Simulation summary

1. L10 NiZn, (110)-oriented surface, 11.5 Å film: LDA electron work function 4.78 eV
2. GaLi2PTe, film, in (110) orientation,, about 10 Å thick (on the ordered crystal's own axes): PBE electron work function 4.55 eV
3. NbTi3 (space group I4/mmm, no. 139), (100)-oriented surface, 6.0 Å film: PBE electron work function 4.00 eV
4. IrO4V (space group Cmmm, no. 65), (100)-oriented surface, 12.6 Å film: RPBE electron work function 5.76 eV
5. As2Co2Sr (space group I4/mmm, no. 139), (101)-oriented surface, 11.3 Å film: AM05 electron work function 4.10 eV
6. bcc Fe (space group Im-3m), (110) surface, 3.9 Å film: PBEsol electron work function 4.95 eV; vs lab value: work function = 5 eV (single crystal, (110) face)
7. TiNbO4 (space group I-4m2), (100) surface, 3.9 Å film: PBEsol electron work function 4.00 eV
8. GeSb2SeTe3 (space group R3m, no. 160), nanosheet, 2 layers: HSE03 (remark: doubtful: the step to a band edge, which was taken from another method's bands, may not hold here) electron work function 4.05 eV
9. PtSiTi (space group Pnma, no. 62), (001)-oriented surface, 14.8 Å film: PW91 electron work function 3.95 eV
10. MoN2Ti (space group P-3m1, no. 164), (10-10)-oriented surface, 7.4 Å film: PBEsol electron work function 4.31 eV
11. RbHg2 (space group Imma), (100) surface, 10.6 Å film: PBE electron work function 2.77 eV
12. CoNi2Pt3 (space group P4/mmm, no. 123), (110)-oriented surface, 7.5 Å film: LDA electron work function 5.45 eV